DFT results

vdW-DF-cx run on AlSc2Y (No. 123) finished: DOS within ~0.4 eV of EF = 1.234 states/eV per atom
HSE06 run on V5Se3S (Cm) finished: DOS within ~0.4 eV of EF = 0.455 states/eV per atom
HSE06 run on CuFrO2 (No. 63), (100) face, 5.5 Å thick film finished: surface energy = 0.10 J m⁻²
optB88-vdW run on δ-SnAu (No. 194), substitutional Cr on the Au site, 1/16 substitution (remark: doubtful: it includes the strain energy of another functional's geometry) finished: substitution energy E_sub = 1.06 eV